Calculated properties

## isolated hafnium adatom on Ru(0001) at full hydrogen coverage of the fcc hollows
r2SCAN+rVV10 results
remark: the adatom is metastable, as it's lower once it enters or rearranges the surface
minimum adatom–Ru distance in the ground-state adsorption geometry: 2.47 Å
Δz from the clean surface's topmost atom, at the most stable binding site: 0.96 Å
net atomic charge from Bader analysis at the most stable site: 1.33 e
adatom local spin magnetic moment, magnitude, by Hirshfeld analysis at the energetically most favourable site: 0.00 Bohr magnetons